Within PBEsol on HSE06 bands + spin-orbit coupling, wurtzite beryllia [No. 186] (-0.5% (0001) biaxial strain) is found to have a directionally averaged electron mobility at 300 K of 456.1 cm2/V·s, an electron mobility at 300 K averaged over directions in the strained plane of 454.5 cm2/V·s and a μ<sub>e</sub>,⊥(300 K) along the strain-plane normal of 459.4 cm2/V·s.